Compound  Symmetry  System  Theory  Computed minimum direct band gap [eV]
NSe  C2/c  at 2 GPa  mBJ  2.159
Ba2TiPtO6  Fm-3m  on the lattice of Ba2ZrPtO6  TASK  1.046